First-principles data

Q: What does optB88-vdW//rev-vdW-DF2 give for the reaction Ir(hfac)(CO)2* → Ir(CO)2* + hfac* on Ir(211) precovered with 7.7 O per nm² (1.82 nm² cell, hfac: hexafluoroacetylacetonate) (remark: the same calculation in rev-vdW-DF2 missed its lab check on clean surfaces' barriers)?
A: The activation barrier from the adsorbed reactant is 1.01 eV and the energy of the transition state relative to the gas-phase reactant is -0.63 eV.

Q: What does rev-vdW-DF2 give for the reaction Ru(EtCp)(dmpd)* → Ru(dmpd)* + (EtCp)* on Ru(10-15) precovered with 5.9 NH per nm² (1.69 nm² cell, dmpd: 2,4-dimethylpentadienyl) (remark: this method missed its lab check on clean surfaces' barriers; the layer rearranges into a higher form than its reference, and a lower one may exist; the barrier may be far too high, as the path may not begin at the reactant's lowest pose; the saddle has no imaginary mode on a rigid slab; the search may have missed a lower arrangement of the layer)?
A: The activation barrier from the adsorbed reactant is 0.41 eV.

Task: estimate the rev-vdW-DF2 result for the reaction MoCp2Cl2* → Mo(cyclo[CCHCHCHCH])CpCl2* + H* on Mo(110) precovered with 11.4 Si per nm² (1.75 nm² cell) (remark: this method missed its lab check on clean surfaces' barriers; the surface itself rearranges).
Answer: activation barrier from the adsorbed reactant 1.02 eV and energy of the transition state relative to the gas-phase reactant -0.14 eV

Q: What does RPBE//rev-vdW-DF2 give for the bond-breaking step N2O* → N2* + O* on chlorine-precovered rhodium (111), 6.0 Cl nm⁻² (1.01 nm² cell)?
A: The activation barrier from the adsorbed reactant is 0.92 eV, the reverse activation barrier from the separately adsorbed products is 2.64 eV, the energy of the transition state relative to the gas-phase reactant is 0.97 eV and the energy of the transition state less that on the clean surface, both relative to the gas is 0.58 eV.